Computed values

When TiCl4 adsorbed on hydroxylated bixbyite In2O3(111), with 3.4 bridging OH per nm² (coverage 0.56 per nm², intact) is calculated with r2SCAN+rVV10 (remark: a bond of the surface opens), the shortest bond length between an Cl atom of the adsorbate and an In atom of the surface is 2.67 angstrom, the shortest bond length between an Ti atom of the adsorbate and an O atom of the surface is 1.67 angstrom, the min. d(H···Cl), H-bond with surface O-H as the donor is 2.58 angstrom and the maximum adsorption-induced Ti–Cl bond length change is 0.339 angstrom.